{"compound": "CoPdNi4", "space_group": "P3m1", "method": "GGA-PBEsol", "remark": "without LO-TO splitting", "ω_max(Γ) [cm-1]": 300}
{"compound": "RbSmC2O6", "space_group": "C2/c", "system": "(001)-oriented surface, 6.7 Å thick film", "method": "HSE", "magnetic moment [Bohr magnetons per atom]": 0.50}
{"compound": "SrCaNiZn", "space_group": "R3m", "system": "(11-20)-oriented surface, 8.3 Å thick film", "method": "AM05", "vacuum work function [eV]": 1.79}
{"compound": "Ca3Zn2Ge4", "space_group": "C2/m", "method": "r²SCAN", "cell volume per atom [Å³ per atom]": 21.1}
{"compound": "wurtzstannite CZGeS", "system": "Cd_Cu defect, site fraction 1/8", "method": "r2SCAN+SOC", "remark": "doubtful: it includes the strain energy of another functional's geometry", "substitution energy E_sub [eV]": 0.84}
{"compound": "1T-vanadium(IV) sulfide", "system": "Mo_V defect, site fraction 1/9", "method": "PBEsol+DMFT", "largest lasting magnetic moment of any d shell in the paramagnetic regime [Bohr magnetons]": 0.312, "instantaneous d-shell moment (maximum over sites) [Bohr magnetons]": 1.815}
{"compound": "Cu2Hg4Al2Te3Se5", "space_group": "Pm", "method": "DFT-LDA", "calculated electronic band gap [eV]": 0.00}
{"compound": "SrTe3", "space_group": "P-42_1m", "system": "(100)-oriented surface, 11.6 Å thick film", "method": "HSE", "electron affinity (EA) [eV]": 4.06}
{"compound": "TiAl", "space_group": "I41/amd", "system": "neutral Ti-on-Al antisite, 36-atom cell, Ti-rich", "method": "r²SCAN", "formation enthalpy [eV]": 0.11}
{"compound": "LiEuPSe4", "space_group": "Ama2", "system": "As substituting for P, 25% As", "method": "PBEsol+SOC", "average DOS within approximately ±0.4 eV of the Fermi level [states/eV per atom]": 0.924, "total magnetic moment per cell [Bohr magnetons]": 27.12, "maximum spin magnetic moment on a single atom [Bohr magnetons]": 6.497, "largest absolute orbital contribution to an atom's magnetic moment [Bohr magnetons]": 0.411}
{"compound": "L12 Pt3Sn", "space_group": "Pm-3m", "system": "Zn substituting for Pt, 1 in 24", "method": "DFT-LDA", "remark": "doubtful: it includes the strain energy of another functional's geometry", "substitution energy E_sub [eV]": 0.09}
{"compound": "In3Al2AsSb4", "space_group": "Imm2", "method": "HSE", "calculated largest gap near EF [eV]": 0.772, "calculated ε(lowest unoccupied) − ε(highest occupied) [eV]": 0.772}